With HSE06, we obtain for the H-decorated O vacancy close to the interface of GeO₂ on Ge(001) (at a depth of 0.4 Å in amorphous GeO₂ from interface 1) (remark: one site in one model; the passivant doesn't stay bonded at the defect; this method missed its lab check) an A_iso(73Ge) of the atom with the highest spin population, q = +2 of -187.7 MHz.
With HSE06, we obtain for interstitial O near the interface of SiO2 on Si0.5Ge0.5(001) strained to Si (0.8 Å into the Si0.5Ge0.5 from interface 2, bonded to 2 Si at charge 0, bonded to 2 Si at charge -2) (remark: one site in one model; its rebonding leaves an atom further out short of a bond; its depth differs with its charge; this method missed its lab check) an A_iso(73Ge) of the atom with the highest spin population, q = -1 of -100.1 MHz.
With HSE06, we obtain for a near-interface V_Si at SiO₂/relaxed Si₀.₇₅Ge₀.₂₅(001) (1.2 Å into the Si0.75Ge0.25 from interface 1, at a site bonded to 1 Ge + 1 O + 2 Si) (remark: one site in one model; the carrier is trapped on other atoms nearby; its rebonding leaves an atom further out short of a bond; this method missed its lab check) an A_iso(73Ge) of the atom with the highest spin population, q = +1 of -107.0 MHz.